{"formula": "tetragonal Ga4Zn3Sr2Si", "sg": "P-4m2", "case": "Si_i[0] defect, 30-atom host supercell", "xc": "r2SCAN meta-GGA", "density of states N(E) averaged over approximately E_F ± 0.4 eV [states/eV per atom]": 0.272}
{"formula": "rhombohedral Al8C3N4", "sg": "R-3m", "case": "Mn_Al defect (next to 1 C and 3 N), substituted fraction x = 1/24", "xc": "GGA-PBEsol", "remark": "doubtful", "total spin moment m_s of the cell [μ_B]": 3.184}
{"formula": "tetragonal Bi2Fe(101) slab", "sg": "I4/mcm", "case": "8.7-Å-thick slab", "xc": "HSE06 hybrid DFT", "remark": "doubtful: the result may have an error that comes from the set-up or the analysis", "highest spin magnetic moment among all atomic sites [μ_B]": 3.099}
{"formula": "hexagonal ZnAu3(11-20) slab", "sg": "P-6m2", "case": "8.7-Å-thick slab", "xc": "HSE06 hybrid DFT", "electron work function [eV]": 4.65}
{"formula": "6H-barium ruthenate", "case": "Au_Ru defect (site 2 of 2), substituted fraction x = 1/6", "xc": "vdW-DF2", "density of states N(E) averaged over approximately E_F ± 0.4 eV [states/eV per atom]": 0.671}
{"formula": "triclinic Nb2MgCa3N6", "sg": "P1", "xc": "optB88-vdW", "atomic volume [A^3/atom]": 15.0}
{"formula": "rhombohedral PuCaO4(11-20) slab", "sg": "R-3m", "case": "7.7-Å-thick slab", "xc": "GGA-PBEsol", "mean NN distance [Å]": 2.065, "height difference between the highest and lowest nuclei in the film [Å]": 5.939, "separation of the closest pair of atoms [Å]": 1.898}
{"formula": "tetragonal CuCsF3", "sg": "P4/mbm", "xc": "SevenNet-0 (machine-learned potential)", "remark": "without LO-TO splitting", "highest Γ-point phonon frequency [cm^-1]": 499}
{"formula": "trigonal AgScTe2(10-10) slab", "sg": "P-3m1", "case": "10.8-Å-thick slab", "xc": "PET-OMAD-S (machine-learned potential)", "surface energy γ [J m-2]": 0.50}
{"formula": "tetragonal CuHfGe2(101) slab", "sg": "P4/nmm", "case": "10.4-Å-thick slab", "xc": "HSE06 hybrid DFT", "electron work function [eV]": 4.90}
{"formula": "Cu5Sb", "case": "(010) film, thickness ≈ 8 Å, As substituted for the outermost Sb", "xc": "HSE06 hybrid DFT", "remark": "doubtful", "electron work function [eV]": 4.41}
{"formula": "monoclinic Cr3Rb2CsSe6", "sg": "Cm", "xc": "PBEsol+U", "remark": "doubtful", "effective mass of electrons [mₑ]": 0.38}